Within DFT (r2SCAN), hydrogen interstitial close to the amorphous HfO2/amorphous SiO2 interface (depth of 4.0 Å in amorphous HfO2 from interface 1, 1 O neighbor(s) in charge state +2, 3 Hf neighbor(s) in charge state -1) (remark: one site in one model; shallow levels aren't counted; its depth differs with its charge) is found to have a q(EF = E_VBM), a-HfO2 of 1 e and a stable charge state with the Fermi level at the conduction band minimum of a-HfO2 of -1 e.